Computed values

Within r2SCAN+rVV10, a freestanding (-111)-oriented monoclinic ZrO2 (P21/c) thin film with a thickness of 6 cation layers (bare film, 1 Zr replaced by Ce per 44 Å², dopants one cation layer below the surface) (remark: not checked against measurements) is found to have a solution energy per cerium atom from fluorite CeO2, releasing monoclinic ZrO2 of 0.814 eV per Ce and a ΔE_vac(doped) − ΔE_vac(undoped) with ΔE_vac taken as dopant-side face minus far face of -0.02 eV. an unsupported 6-cation-layer Hf0.5Zr0.5O2 (101) slab cleaved from the tetragonal P42/nmc phase (indexed on a 3.6 × 3.6 × 5.2 Å cell, Hf and Zr in alternate planes, bare, doped with 1 Ce for Hf per 45 Å² cell, dopants in the outermost cation layer) was studied in PBEsol on r2SCAN+rVV10 geometries (remark: not checked against measurements), where its solution energy per cerium atom from fluorite CeO2, releasing monoclinic HfO2 equals -0.794 eV per Ce and its ΔE_vac(doped) − ΔE_vac(undoped) with ΔE_vac taken as dopant-side face minus far face equals -0.35 eV.